Computed values

SnCa6SiO2 (P4/mmm), P4/mmm chemical order, 67% hetero-pairs; mBEEF; cell volume per atom 22.2 Å³/atom